| formula | symmetry | theory | remark | ΔH_mix relative to Li₂MnBr₂Cl₂ (Pmm2) and Na₂MnBr₂Cl₂ (Pmm2) [meV atom⁻¹] |
|---|---|---|---|---|
| Na₃LiMn₂Br₄Cl₄ | Pm, No. 6 | LDA | doubtful: it includes the strain energy of another functional's geometry | 3.926 |